DFT results

GaCo2Fe5 (P4/mmm, no. 123) | r2SCAN | G: 68 GPa | E-modulus: 181 GPa
Li2Sr3Y2Mg11N12 (C2/m) | r2SCAN | G: 80 GPa | E-modulus: 194 GPa
BaLaGa3O7 (Cmm2) | r2SCAN | G: 45 GPa | E-modulus: 117 GPa
UB6O12 (R-3, no. 148) | r2SCAN+rVV10 | G: 17 GPa | E-modulus: 37 GPa
TiAlO3 (Cc, no. 9) | r2SCAN+U | G: 103 GPa | E-modulus: 266 GPa
Al19Ti3Zr2Sc4 (P4/mmm, no. 123) | r2SCAN | G: 78 GPa | E-modulus: 186 GPa
SnHgCu2Se2S2 (C2, no. 5) | r2SCAN+rVV10 | G: 22 GPa | E-modulus: 60 GPa
Co4Th7Si9 (P-6, no. 174) | r2SCAN | G: 59 GPa | E-modulus: 151 GPa